Simulation summary

Within DFT (r2SCAN), an O atom (neighbours Ga at 1.84 Å (which has 4 O), In at 2.17 Å (6 O), In at 2.21 Å (4 O); 2.61 Å from the defect) at an O vacancy (charge +1; the missing O was bonded to 3 In and 1 Ga; nearest metals In at 2.0 Å, In at 2.1 Å, In at 2.4 Å, Ga at 2.4 Å and Ga at 2.9 Å) in non-crystalline InGaZnO4 (remark: a learned potential made the glass; this form is never the stable one in HSE06) is found to have a net s spin on the atom (in its PAW sphere) of 0.006 electrons and a net p spin on the atom (in its PAW sphere) of 0.049 electrons.